Computed values

monoclinic NiAl2 (#11)
functional: DFT-PBE
density of states within about 0.2 eV of the Fermi level: 0.464 states/eV per atom

cubic TiRu2Al (#225), on the lattice of TiNi2Al
functional: DFT-PBE
density of states within about 0.2 eV of the Fermi level: 0.829 states/eV per atom
mean Fermi velocity: 3.565 10⁵ m/s
shear modulus (Hill average): 123.5 GPa
Young's modulus (Hill average): 327.3 GPa
elastic constant C11: 469.5 GPa
elastic constant C12: 231.9 GPa

monoclinic Hf3IrSi4 (#6), on the lattice of Ti3IrSi4
functional: DFT-PBEsol
density of states within about 0.2 eV of the Fermi level: 0.364 states/eV per atom

tetragonal Ta3NbC4 (#123)
functional: DFT-PBEsol
density of states within about 0.2 eV of the Fermi level: 0.336 states/eV per atom

monoclinic RuPtNi2Ge4 (#6), +2.4% biaxial strain in the (001) plane, other dimensions held
functional: DFT (r2SCAN)
density of states within about 0.2 eV of the Fermi level: 0.279 states/eV per atom

tetragonal Lu2NiSiS6 (#123), on the lattice of La2NiSiS6
functional: DFT-PBE
density of states within about 0.2 eV of the Fermi level: 0.406 states/eV per atom

orthorhombic SrGa2In2 (#44), -2.4% biaxial strain in the (010) plane
functional: DFT-PBEsol
density of states within about 0.2 eV of the Fermi level: 0.315 states/eV per atom

Cu2Co2PAs (P4mm)
functional: WC
density of states within about 0.2 eV of the Fermi level: 0.628 states/eV per atom

rhombohedral FePdNi2 (#160), -1% uniaxial strain along [0001]
functional: WC
density of states within about 0.2 eV of the Fermi level: 1.252 states/eV per atom
mean Fermi velocity: 2.517 10⁵ m/s
spin polarisation near the Fermi level: -71.90 %
largest spin moment on one atom: 2.836 μB

trigonal HfWMo2N4 (#156), at 10 GPa
functional: optB88-vdW
density of states within about 0.2 eV of the Fermi level: 0.353 states/eV per atom

BiI (P63/mmc)
functional: DFT-PBE
remark: doubtful
density of states within about 0.2 eV of the Fermi level: 1.056 states/eV per atom

hexagonal TiCoGe (#189)
functional: DFT (LDA)
density of states within about 0.2 eV of the Fermi level: 0.830 states/eV per atom
largest spin moment on one atom: 0.000 μB